formula & system & functional & remark & result \\
\hline
clean TiN(100) & reaction MoF6 → MoF5* + F*, cell footprint 1.16 nm² & r²SCAN+rVV10 & a structure isn't fully relaxed & transition-state Bader charge of the reacting Ti atom 1.92 e; transition-state Bader charge of the reacting Mo atom 2.20 e; transition-state Bader charge of the reacting F atom -0.72 e \\
bare anatase TiO2(101) & etch step *TiF2 + HF(g) → *TiF2-F + H (on 1 O) (HF splitting its H-F bond; once the site has reacted with 2 HF), 1.16 nm² cell & r²SCAN+rVV10 & - & transition-state Bader charge of the reacting Ti atom 2.43 e; transition-state Bader charge of the reacting O atom -1.15 e; transition-state Bader charge of the reacting F atom -0.76 e; transition-state Bader charge of the reacting H atom 0.71 e \\
clean C54-TiSi$_2$(001) & reaction Hf(OtBu)4 → Hf(OtBu)3* + OtBu* (Hf(OtBu)4 = tetrakis(tert-butoxo)hafnium), cell footprint 1.57 nm² & r²SCAN+rVV10 & the saddle may be that of another motion; the slab has a lower form & transition-state Bader charge of the reacting Ti atom 1.42 e; transition-state Bader charge of the reacting Hf atom 2.23 e; transition-state Bader charge of the reacting O atom -1.24 e \\